- Mg3PtAu2Ga3 (P-62m): r2SCAN density of states at the Fermi level with spin-orbit coupling 0.34 per eV per atom
- CaLaPt4Sn2 (P-6m2): r2SCAN density of states at the Fermi level with spin-orbit coupling 0.54 per eV per atom